Calculated properties

Calculations on manganese at the Σ13 (431) symmetric tilt boundary about the [-111] axis in fcc copper (boundary loaded with 1.02 solute atoms per nm²) with DFT-r2SCAN (remark: this method missed its lab check) yield an E_seg at the most stable site (reference: most stable site in bulk Cu, negative = bound) of -0.43 eV. Calculations on an isolated [10-10] nanowire with a diameter of 0.83 nm, made of CW (P-6m2) (26 atoms/cell, cell formula W13C13) with RPBE on rescaled r2SCAN geometries (remark: this method missed its lab check on elements' work functions) yield a Φ of 4.27 eV. With rev-vdW-DF2//r2SCAN+rVV10, we obtain for the reaction O-H* + O-TiCl3* → (O)2TiCl2* + HCl (later ligand exchange; following O-H* + TiCl4 → O-TiCl3* + HCl; the grafted Ti is bonded to one O and two OH of the surface) on hydroxylated (0001) surface of α-Al2O3 with a bridging OH density of 15.3 nm⁻² (1.37 nm² simulation cell) (remark: not checked against measurements) a reaction energy including product desorption of 1.22 eV, a reaction energy, final state = products on the surface before desorption of 0.67 eV and a desorption energy of the volatile product of 0.55 eV. Calculations on Si/Ti-terminated TiSi(210) with one Ti atom 0.4 Å below the surface replaced by N (axes b < c < a, N relaxes off the site) with RPBE on rescaled rev-vdW-DF2 geometries (remark: the same calculation in rev-vdW-DF2 missed its lab check on pure metals) yield a substitution energy of N for Ti (N referenced to gas-phase NH3 minus 3/2 H2, Ti to solid Ti) of 3.19 eV and an impurity segregation energy, E(this site) − E(same site type 5.1 Å deep) of -1.04 eV. Calculations on gaseous CoOF2 (name: difluorooxocobalt) with ωB97X-D3(BJ) yield a zero-point vibrational energy of 0.190 eV. With transition-state theory on HSE06-D3(BJ)//r2SCAN+rVV10, we obtain for the etch step (*O)3Si(OH) + H2O(g) + H2O(g) → (*O)2Si(OH)2 + *OH + H2O(g) (H2O breaking the Si-O back bond, with a second H2O as the proton's relay) on OH-covered SiO2 (101) surface (α-cristobalite model) with 4.9 (Si-O)3Si-OH groups per nm² (in-plane supercell area: 1.63 nm2) (remark: r2SCAN+rVV10 missed its lab check on barriers; a higher saddle may lie on the way; the products lie above the transition state) a log10 of the surface reaction rate constant in s⁻¹ at 25 °C, from the adsorbed state of -16.6, a log10 of the surface reaction rate constant in s⁻¹ at 250 °C, from the adsorbed state of -4.3 and a log10 of the surface reaction rate constant in s⁻¹ at 600 °C, from the adsorbed state of 2.3. Calculations on gaseous Si(NHtBu)⁻ (triplet, anion of: (tert-butylamido)silicon) with ωB97M-V//ωB97X-D3(BJ) (remark: the singlet is spin-contaminated, so the true gap may differ much; a ground state's spin is unsure; the ion is at best metastable) yield a relative electronic energy of the singlet (triplet = 0) of 0.01 eV. Calculations on V_Ga near the a-HfO2/a-InGa3Zn2O8 interface (3.0 angstroms inside the InGa3Zn2O8 (amorphous) from interface 1) with HISS (remark: one site in one model; a metastable level in HSE06; the defect moves or rebonds away from this site; includes a wider rearrangement of the stack; the same calculation in HSE06 missed its lab check) yield a thermodynamic transition level ε(+2/+1) relative to the valence band maximum of amorphous InGa3Zn2O8 of 1.66 eV and a thermodynamic transition level ε(+1/0) relative to the valence band maximum of amorphous InGa3Zn2O8 of 1.49 eV. With DFT-r2SCAN, we obtain for an O atom (bonded to 1 In, 1 Ga and 2 Zn; 2.80 Å from the defect) at an O vacancy (charge +2; the missing O was bonded to 1 In, 1 Ga and 1 Zn; nearest metals In at 2.2 Å, Zn at 2.3 Å, Ga at 2.8 Å, Zn at 3.1 Å and Zn at 3.4 Å) in amorphous In-Ga-Zn-O (In:Ga:Zn = 1:1:4) (remark: such values missed their lab check; a learned potential made the glass) a C_Q (e²qQ/h) of ¹⁷O of 2.51 MHz and an EFG tensor asymmetry of 0.17. Calculations on the gas-phase ion-pair formation e⁻ + GaBr3(thf) → GaBr3⁻ + THF⁺ + e⁻ (thf: tetrahydrofuran) with B2GP-PLYP-D3(BJ)//ωB97X-D3(BJ) (remark: not checked against measurements) yield a 0 K thermochemical limit for the reaction of 8.57 eV. With ωB97M-V//ωB97X-D3(BJ), we obtain for the gas-phase dissociative ionization e⁻ + InMe(SiMe3) → InMe⁺ + SiMe3 + 2 e⁻ (remark: not checked against measurements) a 0 K thermochemical limit for the reaction of 8.54 eV. Calculations on interstitial Mn in diamond cubic Si (Fd-3m) (in its lowest form at each charge) with DFT-HSE06 yield a relaxation volume in charge state 0 of 3.5 Å^3, a slope of the defect formation energy versus biaxial strain in the (001) plane (tensile positive) for charge state 0 of -27 meV/%, a rate of change of the formation energy with uniaxial-stress tensile strain along [110], q = 0, lowest value over orientations of -20 meV/% and a strain derivative of the defect formation energy for uniaxial stress along [110] (tensile strain positive), charge state 0, maximum over defect orientations of -6 meV/%. With ωB97M-V//PBE0-D3(BJ), we obtain for the gas-phase reaction ZnH(OtBu) → Zn + tBuOH (remark: not checked against measurements) a one-step activation enthalpy at 298 K of 271.9 kJ/mol, a single-step barrier height in Gibbs free energy at 298 K and 1 bar of 267 kJ/mol, a single-step barrier height in Gibbs free energy at 500 K and 1 bar of 264 kJ/mol and a single-step barrier height in Gibbs free energy at 700 K and 1 bar of 261 kJ/mol. With r2SCAN with HSE06 band edges, we obtain for interstitial P in rutile TiO2 (P42/mnm) (with the pure elements as reservoirs) (remark: a lower state may be missing; an unsure finite-size correction; not checked against measurements) a defect formation energy with E_F halfway between the VBM and CBM of -4.93 eV and a favored charge state for the Fermi level at the gap center of 5 e. Calculations on an I atom (in H2ISi; bonded to Si) of reacted SiH2I2 (split into H2ISi (on O) and I (on Zn)) on pristine surface of amorphous InGaZnO4 (coverage = 0.86/nm2) with PBEsol ΔSCF on r2SCAN+rVV10 geometries (remark: its lab check passed, but had no case like this; one small patch, and a learned potential made the glass; other products may be lower) yield an I 3d5/2 core-electron binding energy (CEBE) from the adsorbate-free substrate's vacuum level on a scale anchored to one measured line of 625.88 eV. With r2SCAN with HSE06 band edges, we obtain for Al substituting for Mg (Al_Mg) in rutile F2Mg (P4_2/mnm) (chemical potentials referenced to the elemental phases) (remark: not checked against measurements) a defect formation energy with E_F halfway between the VBM and CBM of -0.37 eV and a favored charge state for the Fermi level at the gap center of 1 e. With r2SCAN+rVV10, we obtain for ethanol adsorbed on AlN(0001) fully covered by NH2 and NH3 in a 3:1 ratio, one per top Al site (1.00 nm² periodic slab model) (remark: the polar slab has an unscreened field) a shortest H–N distance between the molecule and the surface (H in the molecule, N in the surface) of 1.91 Å and a Q_Bader(adsorbate) of -0.05 e. Calculations on GaN:Sc (25 cat%), layered hexagonal structure with the layers fixed flat (in-plane lattice fixed to that of wurtzite (0001) at -3% biaxial strain, one Ga36Sc12N48 special quasirandom structure) with DFT-PBEsol (remark: not checked against measurements) yield an energy difference from the wurtzite film, E − E_film(wurtzite) of 532.5 meV per formula unit. With DFT-r2SCAN, we obtain for the bcc W(110) / Ti-terminated C49 TiSi2(010) junction (listed from the bottom up, matched at 9:5 surface cells, strained by up to 1.8%, close-packed rows parallel) (remark: an idealized interface; a lower structure may exist) a d_⊥ between lower W and upper TiSi2 of 2.32 Å, a nearest-neighbour W–Si distance from the lower W to the upper TiSi2 of 2.56 Å and a nearest-neighbour W–Ti distance from the lower W to the upper TiSi2 of 2.68 Å. With optB88-vdW//rev-vdW-DF2, we obtain for the surface reaction CH2C(CH2)NC_ads → CH2CCH2_ads + CN_ads at the Ni/Si-terminated (111) surface of NiSi (remark: the same calculation in rev-vdW-DF2 missed its lab check) an intrinsic activation energy of the surface step, from the adsorbed reactant of 0.81 eV. With r2SCAN+rVV10, we obtain for the reaction Si-C + NH3 → Si-NH2 + H-C of one molecule with one Si-C bond in amorphous silicon oxycarbide with 9% C and no H (modelled as Si42C10O64) (at one 1.97 Å bond picked as typical, with the attacked Si bonded to 3 O and 1 C, and the leaving C to 4 Si at angles of 100°, 110° and 111° to the bond) (remark: this method missed its lab check on reaction energies; the glass is a bond-switching model; other bonds change too) a ΔE_rxn (vs. free molecule + empty glass, negative = favourable) of 0.31 eV. Calculations on an O vacancy with added N near the interface of amorphous Al2O3 on amorphous InGa3Zn2O8 (0.3 Å into the amorphous InGa3Zn2O8 from interface 1) with TASK (remark: one site in one model; shallow levels aren't counted; a nearby site is lower; a lower state of another sort isn't counted; includes a wider rearrangement of the stack) yield an energetically favored charge state with the Fermi level at the top of the valence band of amorphous InGa3Zn2O8 of 4 e and a stable defect charge for the Fermi level at the bottom of the conduction band of amorphous InGa3Zn2O8 of -1 e. With LAK ΔSCF on r2SCAN geometries, we obtain for an O atom (neighbours Ga at 1.81 Å (which has 4 O), Ga at 1.92 Å (5 O), In at 2.19 Å (6 O); 1.67 Å from the defect) at an O vacancy (charge +2; the missing O was bonded to 3 Ga; nearest metals Ga at 2.0 Å, Ga at 2.1 Å, Ga at 2.2 Å, Zn at 2.7 Å and Zn at 3.1 Å) in amorphous In-Ga-Zn-O (In:Ga:Zn = 1:2:1) (remark: not checked against measurements; a learned potential made the glass; without the cell's charged background, about 0.2 eV higher per unit of positive charge) a ΔE_B(O 1s) with respect to the pristine-film O average of 0.25 eV. With HSE06 on r2SCAN geometries, we obtain for an In atom (neighbours O at 2.11, 2.12, 2.13 and 2.23 Å; nearest metal Ga at 3.09 Å; 1.96 Å from the defect) with the most spin in its sphere at an O vacancy (charge +1; the missing O was bonded to 1 In, 2 Ga and 1 Zn; nearest metals In at 2.0 Å, Ga at 2.0 Å, Zn at 2.5 Å, Ga at 2.5 Å and Ga at 3.5 Å) in amorphous In-Ga-Zn-O (In:Ga:Zn = 3:2:1) (remark: not checked against measurements; a learned potential made the glass; this method's Ga and In couplings were 30 to 70% too small in two measured radicals; the isotropic part lacks core polarization; this form is never the stable one in HSE06) an a_iso(¹¹⁵In) of 1774 MHz, a smallest-magnitude principal value of the ¹¹⁵In hyperfine tensor of 1689 MHz, a principal value of A(¹¹⁵In) with the second-largest magnitude of 1691 MHz and a largest-magnitude principal value of the ¹¹⁵In hyperfine tensor of 1943 MHz.